{"compound": "amorphous SiO2 with 4.1 OH/nm²", "system": "reaction O-H* + CoCp2 → O-Co(C5H5)* + CpH (CoCp2 = bis(cyclopentadienyl)cobalt), 1.45 nm² supercell", "method": "HSE06-D3(BJ)//r2SCAN+rVV10 with a ωB97M-V cluster correction", "remark": "not checked against measurements; one patch of a glass that a learned potential made; other bonds change too; the slab has a lower form", "reaction energy from the separated reactants to the adsorbed products [eV]": -0.58}
{"compound": "gas-phase reaction SiH3(OEt) → SiH3 + OEt", "method": "PBE0-D3(BJ)", "remark": "not checked against measurements", "enthalpy of bond dissociation at 298 K [kJ/mol]": 429.6, "molar reaction entropy Δ_rS_m at 298 K and 1 bar [J/(mol K)]": 172}
{"compound": "gaseous Cu(dmap)2", "system": "10 Pa in 100 Pa of N2, dmap: 1-dimethylamino-2-propoxide", "method": "unimolecular rate theory on r2SCAN-D4//PBE0-D3(BJ)", "remark": "the same calculation in ωB97M-V missed its lab check on main-group rates", "log10 of the total rate of unimolecular breakdown in one step, in s⁻¹, at 100 °C": -6.3, "log10 of the total rate of unimolecular breakdown in one step, in s⁻¹, at 200 °C": -1.3, "log10 of the total rate of unimolecular breakdown in one step, in s⁻¹, at 300 °C": 1.3, "log10 of the total rate of unimolecular breakdown in one step, in s⁻¹, at 400 °C": 3.2, "T_dec (total one-step unimolecular decomposition rate = 0.01 s⁻¹) [°C]": 180}
{"compound": "a-InGaZnO (In:Ga:Zn = 2:2:1)", "system": "O atom (bonded to 4 In at 2.07 to 2.32 Å), pristine structure from quench run 7", "method": "r²SCAN", "remark": "such values missed their lab check; a learned potential made the glass", "¹⁷O quadrupole coupling constant (C_Q) [MHz]": 1.41, "quadrupolar asymmetry parameter ηQ": 0.82}